First-principles data

compound	symmetry	method	remark	result
Ag5PuBr12	C2/m	r2SCAN+rVV10	-	nearest-neighbour Ag–Br distance 2.57 Å; nearest-neighbour Pu–Br distance 2.78 Å
C18H12Cl4	P21/c	r2SCAN+rVV10	-	splitting of the top two valence bands 0.00 eV
NdPmO2S	P3m1	r2SCAN shifted to the HSE06 gap	4f levels left out	direct optical absorption onset E_onset at 1 μm⁻¹ 4.75 eV; theoretical onset energy in excess of the band gap Eg 0.81 eV; direct optical absorption onset E_onset at 10 μm⁻¹ 5.14 eV; absorption coefficient at 589 nm from direct transitions 0.00 per μm; limiting efficiency of a 0.5-micrometre-thick solar cell based on the direct absorption spectrum 0.0 %
SrAg2ZnF8	P-1	r2SCAN	-	C24 -8.8 GPa; C25 -1.8 GPa; C26 -19.5 GPa; C34 -1.0 GPa; C35 -1.1 GPa; C36 -5.1 GPa
LaMnCoC2	I-4m2	r2SCAN	-	magnetic moment per atom 0.00 μB per atom
hexagonal Fe3Sn	-	r2SCAN	-	average Bader volume of Fe 12.5 Å^3; average Bader volume of Sn 19.3 Å^3
Cu2AuGaSe4	I-42m	r2SCAN	-	enthalpy of formation -0.30 eV/atom
Y2Ni3P4	P-4m2	r2SCAN	-	absorptive part of the interband relative permittivity at 3 eV 13; absorptive part of the interband relative permittivity at 5 eV 8.5